Computed values

hexagonal palladium monotelluride (+1% (0001) biaxial strain, out-of-plane dimension fixed) was studied in rev-vdW-DF2 (remark: without LO-TO splitting), where its maximum zone-center phonon frequency (no LO-TO splitting) equals 162 cm-1.
Cd$_3$Se$_2$Te [P3m1, #156] ((0001)-plane biaxial strain: -1.5%) was studied in GGA-PBEsol (remark: without LO-TO splitting), where its maximum zone-center phonon frequency (no LO-TO splitting) equals 194 cm-1.
Sn$_2$HgZn$_3$Te$_6$ [P3m1, #156] was studied in GGA-PBEsol (remark: without LO-TO splitting), where its maximum zone-center phonon frequency (no LO-TO splitting) equals 178 cm-1.
RbMgBi [P4/nmm, #129] was studied in DFT-LDA (remark: without LO-TO splitting), where its maximum zone-center phonon frequency (no LO-TO splitting) equals 247 cm-1.
full-Heusler LiPd$_2$Si was studied in AM05 (remark: without LO-TO splitting), where its maximum zone-center phonon frequency (no LO-TO splitting) equals 451 cm-1.
Within SevenNet-0 (machine-learned potential), Nb$_8$AsP$_7$ [Cmm2, #35] (remark: without LO-TO splitting) is found to have a maximum zone-center phonon frequency (no LO-TO splitting) of 329 cm-1.
Within GGA-PBEsol, inverse perovskite La$_3$InO (at p = 1 GPa) (remark: without LO-TO splitting) is found to have a maximum zone-center phonon frequency (no LO-TO splitting) of 364 cm-1.
TlGa2Al3As6 [P3m1] was studied in PET-OMat-S (machine-learned potential) (remark: without LO-TO splitting), where its maximum zone-center phonon frequency (no LO-TO splitting) equals 352 cm-1.